[DFT-r2SCAN] Co3Ga2Mn (110) surface (#65), terminated by a half-occupied layer of Mn over Co: work function Φ = 3.96 eV
[DFT-r2SCAN] Mn5Si3-type Si3Y5 (10-11) surface, terminated by 2 Y over Si: work function Φ = 2.88 eV; vs observed: Si3Y5 (P63/mcm): work function = 3.5 eV
[DFT-r2SCAN] Al8Ir2V (011) surface (#71), terminated by Al over Al and IrAl: work function Φ = 3.81 eV
[DFT-r2SCAN] Y3Zn4Zr (201) surface (#123), terminated by Y over Y, Zr and Y: work function Φ = 3.34 eV